Calculated properties

Formula; Space group; Case; Theory; Remark; Result
MgO; Fm-3m; N on O's site next to a vacancy of O, in its lowest form at each charge; DD-r²SCAN; not checked against measurements; "relaxation volume (charge state +1, electron reservoir at the VBM) 7.3 Å³; ΔV_rel (q = +1, EF = EC) 17.6 Å³; minimum dE_f/dε over defect orientations for biaxial tensile strain in the (001) plane, q = +1, EF at the VBM -127 meV/%; max. slope of formation energy vs. (001) biaxial tensile strain across orientational variants of the defect, q = +1, EF = VBM -90 meV/%; minimum ∂E_form/∂ε over orientations, uniaxial tension along [110] with lateral relaxation, charge state +1, Fermi level at Ev -60 meV/%; upper limit over orientations of the formation energy vs. tensile strain slope, uniaxial stress along [110], charge +1, Fermi energy at the valence band edge -25 meV/%"
θ-tantalum mononitride; -; point defect Ru(Ta); RPBE; not checked against measurements; "V_rel -0.3 Å³; dE_f/dε for biaxial strain in the (001) plane, tension positive -60 meV/%; strain sensitivity of the defect formation energy under [100] uniaxial tensile stress, signed minimum over orientations -45 meV/%; rate of change of the formation energy with uniaxial-stress tensile strain along [100], highest value over orientations 26 meV/%"
fcc elemental silver; -; point defect V(Ag); RPBE; the same calculation in PBEsol missed its lab check; "V_rel -5.1 Å³; dE_f/dε for biaxial strain in the (111) plane, tension positive 27 meV/%; ∂E_form/∂ε for [100] uniaxial loading with free lateral relaxation, tensile strain positive 4 meV/%"
ordered Hf0.5Zr0.5O2; Pc, monoclinic; (W(Hf) + V(Zr)) complex, an ordered alloy, in its lowest form at each charge; hybrid DFT (HSE06); not checked against measurements; "relaxation volume (charge state -2, electron reservoir at the VBM) 6.9 Å³; ΔV_rel (q = -2, EF = EC) 3.4 Å³; dE_f/dε_∥ ((001) biaxial strain, tension positive, charge state -2, EF = E_VBM) -95 meV/%; slope of defect formation energy vs. tensile strain, uniaxial stress along [100], charge -2, Fermi level at the valence band edge -45 meV/%"
alpha-quartz silicon dioxide; -; (F(O) + H(i)) complex, in its lowest form at each charge; DD-r²SCAN; "the pair may not be bound; not checked against measurements"; "relaxation volume (charge state -2, electron reservoir at the VBM) 17.4 Å³; ΔV_rel (q = -2, EF = EC) -24.0 Å³; dE_f/dε_∥ ((001) biaxial strain, tension positive, charge state -2, EF = E_VBM) -72 meV/%; minimum ∂E_form/∂ε over orientations, uniaxial tension along [100] with lateral relaxation, charge state -2, Fermi level at Ev -31 meV/%; upper limit over orientations of the formation energy vs. tensile strain slope, uniaxial stress along [100], charge -2, Fermi energy at the valence band edge -29 meV/%"
rutile germanium oxide; P4_2/mnm, tetragonal; point defect Mo(Ge), in its lowest form at each charge; DFT (r2SCAN); not checked against measurements; defect relaxation volume for q = 0 6.8 Å³
body-centered cubic tantalum metal; -; point defect Pd(Ta); DFT (r2SCAN); the same calculation in PBEsol missed its lab check; "V_rel -4.0 Å³; dE_f/dε for biaxial strain in the (110) plane, tension positive 48 meV/%; ∂E_form/∂ε for [100] uniaxial loading with free lateral relaxation, tensile strain positive 13 meV/%"
TaC (tantalum monocarbide); Fm-3m, cubic; interstitial B (B(i)) diffusion, at the highest saddle for diffusion in three dimensions, B next to 2 C; DFT (r2SCAN); rough, from a coarse k-mesh; V_rel 10.2 Å³
LaSi2 (lanthanum disilicide); I4_1/amd, tetragonal; point defect V(La); DFT (r2SCAN); -; "point-defect relaxation volume from a 216-site supercell calculation -7.2 Å³; separation between the vacancy center and the closest silicon atom 3.09 Å"
Al3Sc; Pm-3m; off-center H on Al's site; DFT (r2SCAN); -; "point-defect relaxation volume from a 216-site supercell calculation -0.7 Å³; shortest defect–Al distance 1.78 Å; off-center displacement of the H defect atom 1.44 Å; Bader net charge of the hydrogen atom forming the defect -0.82 e"
AlOs; Pm-3m, cubic; nitrogen trapped by the aluminum vacancy, N next to 2 Al and 3 Os, one Os atom moved from its own site to a site of Al; DFT (r2SCAN); rough, from a coarse k-mesh; V_rel 5.5 Å³
NiSi2 (nickel disilicide); Fm-3m, cubic; point defect V(Si); DFT (r2SCAN); the real crystal may never be dilute in its defects; "point-defect relaxation volume from a 192-site supercell calculation -9.3 Å³; separation between the vacancy center and the closest nickel atom 2.43 Å"
face-centered cubic iridium; -; (Sn(Ir) + V(Ir)) complex, in the lowest form on its migration path; DFT (r2SCAN); the same calculation in PBEsol missed its lab check; V_rel -0.4 Å³
4H-silicon carbide; -; point defect Hf(i), in the lowest form on its migration path; DFT (PBEsol); "a rival form or path lies close; not checked against measurements"; "relaxation volume (charge state +4, electron reservoir at the VBM) 19.2 Å³; ΔV_rel (q = +4, EF = EC) 19.9 Å³"
wurtzite gallium(III) nitride; -; point defect W(Ga), in its lowest form at each charge; DFT (r2SCAN); not checked against measurements; "relaxation volume (charge state +1, electron reservoir at the VBM) 5.6 Å³; ΔV_rel (q = +1, EF = EC) 11.3 Å³; dE_f/dε_∥ ((001) biaxial strain, tension positive, charge state +1, EF = E_VBM) -165 meV/%; slope of defect formation energy vs. tensile strain, uniaxial stress along [100], charge +1, Fermi level at the valence band edge -56 meV/%"
diamond cubic silicon; -; point defect W(i), in its lowest form at each charge; hybrid DFT (HSE06); -; "relaxation volume (charge state +1, electron reservoir at the VBM) 4.7 Å³; ΔV_rel (q = +1, EF = EC) 1.9 Å³; dE_f/dε_∥ ((001) biaxial strain, tension positive, charge state +1, EF = E_VBM) -36 meV/%; minimum ∂E_form/∂ε over orientations, uniaxial tension along [110] with lateral relaxation, charge state +1, Fermi level at Ev -19 meV/%; upper limit over orientations of the formation energy vs. tensile strain slope, uniaxial stress along [110], charge +1, Fermi energy at the valence band edge -15 meV/%"
cubic Sc2O3; Ia-3; C on O's site next to a vacancy of O, in the lowest form on its migration path; DFT (r2SCAN); "a rival form or path lies close; not checked against measurements"; defect relaxation volume for q = 0 -0.4 Å³
B2 nickel monoaluminide; -; point defect P(Ni); DFT (PBEsol); not checked against measurements; "V_rel 5.0 Å³; dE_f/dε for biaxial strain in the (001) plane, tension positive -38 meV/%; ∂E_form/∂ε for [100] uniaxial loading with free lateral relaxation, tensile strain positive -11 meV/%"
cassiterite (stannic oxide); -; point defect Y(Sn), in its lowest form at each charge; DD-r²SCAN; not checked against measurements; "relaxation volume (charge state -1, electron reservoir at the VBM) 10.3 Å³; ΔV_rel (q = -1, EF = EC) 1.7 Å³; dE_f/dε_∥ ((001) biaxial strain, tension positive, charge state -1, EF = E_VBM) -157 meV/%; slope of defect formation energy vs. tensile strain, uniaxial stress along [100], charge -1, Fermi level at the valence band edge -31 meV/%"
wurtzite zinc(II) oxide; -; (Li(Zn) + H(i)) complex, in its lowest form at each charge; DD-r²SCAN; not checked against measurements; "defect relaxation volume for q = 0 1.8 Å³; rate of change of formation energy with (001) in-plane biaxial tensile strain at charge 0 -7 meV/%; slope of defect formation energy vs. axial tensile strain, uniaxial stress in the [100] direction, q = 0 -2 meV/%"
baddeleyite (zirconium oxide); -; point defect Mn(Zr), in its lowest form at each charge; DD-r²SCAN; not checked against measurements; "relaxation volume (charge state -2, electron reservoir at the VBM) 4.8 Å³; ΔV_rel (q = -2, EF = EC) 4.1 Å³"
Si2N2O (disilicon dinitride oxide); Cmc2_1, orthorhombic; point defect Sn(Si), in its lowest form at each charge; DFT (r2SCAN); "a doubtful state; not checked against measurements"; "relaxation volume (charge state -2, electron reservoir at the VBM) 19.8 Å³; ΔV_rel (q = -2, EF = EC) -1.5 Å³; dE_f/dε_∥ ((001) biaxial strain, tension positive, charge state -2, EF = E_VBM) -269 meV/%; slope of defect formation energy vs. tensile strain, uniaxial stress along [100], charge -2, Fermi level at the valence band edge -128 meV/%"
alpha-aluminium oxide; -; (O(i) + O(i)) complex, in its lowest form at each charge; DD-r²SCAN; not checked against measurements; "relaxation volume (charge state +1, electron reservoir at the VBM) 19.7 Å³; ΔV_rel (q = +1, EF = EC) 27.7 Å³"
InGaZnO4 (IGZO); P2/m, monoclinic; (Li(Zn) + Si(Ga)) complex, with its cations ordered, in its lowest form at each charge; DD-r²SCAN; not checked against measurements; "relaxation volume (charge state +1, electron reservoir at the VBM) -1.1 Å³; ΔV_rel (q = +1, EF = EC) 2.6 Å³"